- lanthanum nickel aluminum germanide (LaNiAl4Ge2) in R-3m: r2SCAN phonon-limited resistivity at 300 K along the best direction 16.84 μΩ cm, ratio of the highest to the lowest resistivity by direction 2.18, phonon-limited resistivity at 77 K by Ziman's formula in r2SCAN 2.14 μΩ cm, rise of the phonon-limited resistivity with temperature at 300 K in r2SCAN 0.396 % per K, Drude lifetime of the electrons at 300 K in r2SCAN 23.6 fs, plasma energy in r2SCAN 3.18 eV